Simulation summary

According to r2SCAN, Fe2NiPt (P4/mmm) has a maximum local magnetic moment of 3.13 μ_B, a magnetisation μ_0M of 1.65 T, an abs((N_↑ − N_↓)/(N_↑ + N_↓)) at E_F of 56 % and an energy gain of the FM state over the most stable alternative spin configuration of 8 meV per magnetic atom. In experiments on Fe2NiPt (L1_0, P4/mmm), the saturation magnetisation is 1.66 T (film on MgO, nominal 25 at.% Ni, SQUID magnetometry).

According to r2SCAN+U, Cs23Ti12O35 (Cm) (remark: the magnetic order is undecided) has a maximum local magnetic moment of 0.38 μ_B, a magnetisation μ_0M of 0.01 T and an energy gain of the FM state over the most stable alternative spin configuration of 0.0 meV per magnetic atom.

At the r2SCAN level, Fe3Rh3Pt2 (R-3m) shows a maximum local magnetic moment of 3.31 μ_B, a magnetisation μ_0M of 1.26 T, an abs((N_↑ − N_↓)/(N_↑ + N_↓)) at E_F of 28 % and an energy gain of the FM state over the most stable alternative spin configuration of 50 meV per magnetic atom.

According to r2SCAN, Cr2ReC (R-3m) has a maximum local magnetic moment of 0.77 μ_B, a magnetisation μ_0M of 0.00 T, an abs((N_↑ − N_↓)/(N_↑ + N_↓)) at E_F of 0.00 % and an energy gain of the FM state over the most stable alternative spin configuration of -14 meV per magnetic atom.